Simulation summary

formula; space group; case; method; remark; result
Ti(0001) with 0.8×10¹⁴ Br/cm² on its terrace; -; etch step *TiBr + *Br → TiBr2(g) (the Ti is an adatom, and takes Br from the terrace), 1.19 nm² surface cell; RPBE//r²SCAN+rVV10; "not checked against measurements; a higher saddle may lie on the way; a lower path may exist; its electronic state is in doubt; other bonds change too; r2SCAN+rVV10's magnetism here may be an artefact; the open-shell product is less sure"; Ea,overall (largest rise from any state to a later one, incl. desorption) 3.70 eV
gaseous SiH2F2; -; name: difluorosilane; binary-encounter-Bethe (BEB) theory on G0W0 levels//ωB97X-D3(BJ); not checked against measurements; "200 eV total electron ionisation (EI) cross-section 4.76 Å²; 500 eV total electron ionisation (EI) cross-section 3.03 Å²; 1000 eV total electron ionisation (EI) cross-section 1.90 Å²"
a-In–Ga–Zn–O with cation ratio In:Ga:Zn = 3:2:1; -; "In atom (neighbours O at 2.07, 2.13, 2.18, 2.21, 2.26 and 2.31 Å; nearest metal In at 2.96 Å; 2.97 Å from the defect) at interstitial H (charge +1; as a hydroxyl; nearest metals In at 2.6 Å, In at 2.7 Å, In at 2.7 Å, Ga at 2.8 Å and In at 3.0 Å)"; r²SCAN ΔSCF; "not checked against measurements; a learned potential made the glass; without the cell's charged background, about 0.2 eV higher per unit of positive charge"; In 3d BE shift vs. mean In BE of the defect-free film 0.05 eV
rhombohedral Bi2Te3; R-3m; Sb on Te's site, on the 6c site with 3 Bi + 2 Te neighbours at a mean 3.36 Å; r²SCAN+rVV10; -; "QTAIM charge of the Sb atom with the defect in the +1 charge state 0.05 e; QTAIM charge of the Sb atom with the defect in the -1 charge state -0.16 e"
ScAl7N8; Cm; interstitial Pt, an ordered alloy; r²SCAN with HSE06 band edges; "a lower state may be missing; not converged with the cell's size; such peaks were too low in GaN"; PL band maximum ħω_max for radiative capture of a CBM electron in charge state +1 2.98 eV
NbAl3; I4/mmm, No. 139; D022 structure, uniaxial tension along [100] at a constant hydrostatic pressure of 8 GPa, all other stress components relaxed, stress and strain measured from the hydrostatic state; DFT (r2SCAN); "not checked against measurements; in r2SCAN an instability sets in before the peak"; "ideal tensile strength (first maximum of the true stress) 28.4 GPa; ε_eng at peak tensile stress 15 %"
H-terminated Si(110) (one H per surface Si) after addition of 3.2 HF per nm²; -; recoil ejection of SiH2F from the surface, single trajectory, recoil energy 5.3 eV, whole SiH2F group kicked along the outward surface normal, 1 Si–Si bond to the surface, group's Si atom 0.95 Å below the topmost atom, 1.25 nm² cell, 0 K; r²SCAN molecular dynamics; -; atomic-sphere magnetic moment of the SiH2F group at t = 148.3 fs 0.39 Bohr magnetons
interstitial Nb in amorphous Ru50Ti50; -; relaxation started from the biggest holes in the network, averaged over sites; RPBE on r²SCAN geometries; "not checked against measurements; a learned potential made the glass"; "solution energy relative to bulk Nb 0.24 eV; solution energy at the easiest hop's saddle against bulk Nb 1.46 eV"
isolated Pt(ads) on biaxially strained Al(111) (ε = −1.5%, compressive); -; -; r²SCAN+rVV10; this method missed its lab check on metal adatoms; adatom adsorption energy E_ads (gas-phase atom as zero, negative if bound) -6.334 eV
(111) surface of germanium with every outermost atom terminated by a single hydrogen atom; -; etch step (*Ge)3GeH + Br(g) → (*Ge)3Ge• + HBr(g) (Br• taking H), 1.25 nm² surface cell; RPBE//r²SCAN+rVV10; not checked against measurements; desorption energy E_des of the volatile product 0.02 eV
α-cristobalite SiO2(101) surface with 4.9 single silanol groups per nm²; -; "band of the Si-O stretch of O bonded to Si and Y (the lower in wavenumber of 2 such; one mode per cell) at the reacting site after the step Y-O-H* + HfCl4 → Y-O-HfCl3* + HCl (earlier: YCp3 binds at O-H and loses Cp as CpH, then H2O replaces the grafted group's Cp with OH, releasing CpH (twice)), cell area 1.6 nm²"; rev-vdW-DF2; "not checked against measurements; one OH had gained or lost an atom beforehand, which the equation doesn't show; the product may have lower forms"; IIR per cell (E ⊥ surface) 0.2 km/mol
monoclinic (P21/c) Hf0.5Zr0.5O2 with Ba on 3.12% of the cation sites and W on 3.12% of the cation sites; -; stress-free, one quasi-random Hf15Zr15BaWO64 cell; DFT (PBEsol); not checked against measurements; "minimum pseudocubic lattice parameter 5.133 angstrom; intermediate pseudocubic lattice parameter 5.216 angstrom; longest pseudocubic axis 5.274 angstrom"
the aqueous cleavage of the B-N bond of B(NH2)2-NHB(NH2)2 (a cluster model of boron nitride) by OH⁻; -; 3 further explicit waters, etchant at 1 mol/L, associative path; ωB97M-V/SMD//B3LYP-D4; this method missed its lab check; "Gibbs free energy of association of the separated reactants into the reactant complex at 25 °C 32.5 kJ/mol; first transition-state free energy referenced to the reactants at infinite separation (boron–oxygen bond formation, 25 °C) 97.1 kJ/mol; relative Gibbs energy of intermediate 1 (adduct, 25 °C, separated reactants = 0) 58.1 kJ/mol; G(TS2) − G(separated reactants) for H transfer at 25 °C 75.9 kJ/mol; relative Gibbs energy of the adduct INT2 (25 °C, separated reactants as zero) 67.7 kJ/mol; G_rel of the 3rd TS (B-N bond-breaking step, T = 25 °C, zero at isolated reactants) 73.1 kJ/mol"
a-In–Ga–Zn–O with cation ratio In:Ga:Zn = 2:3:1; -; "H atom (neighbours Ga at 1.63 Å (which has 4 O), Ga at 2.00 Å (5 O); nearest O at 2.41 and 2.53 Å) at an O vacancy with one H 4.0 Å away (charge 0; as H on metal; the missing O was bonded to 2 In and 2 Ga; the metals nearest to the vacant site are In at 1.7 Å, Zn at 1.8 Å, Ga at 2.2 Å, Ga at 3.2 Å and Ga at 3.6 Å)"; LAK on r²SCAN geometries; "a learned potential made the glass; it may ionize in a larger cell; this form is never the stable one in HSE06"; site-projected s spin magnetisation (PAW sphere) 0.007 electrons
W; Pm-3n, No. 223; Cl–vacancy complex, lowest-energy W site, Cl with 8 W neighbours, energy includes creating the vacancy, Cl sourced from HCl with H2 released; PBEsol on rescaled r²SCAN geometries; not checked against measurements; "E_sol (no ZPE) 4.94 eV; ZPE-corrected solution energy (ZPE from r2SCAN) 4.93 eV"
Al7BN8; Cm; Cr on B's site, an ordered alloy; DD-RSH-CAM; "less sure for a partly filled d or f shell; this method missed its lab check"; "(+1/0) level relative to the valence band maximum 1.91 eV; (+1/0) level's depth below the conduction band minimum 3.98 eV; (0/−1) level relative to the valence band maximum 3.35 eV; (0/−1) level's depth below the conduction band minimum 2.55 eV"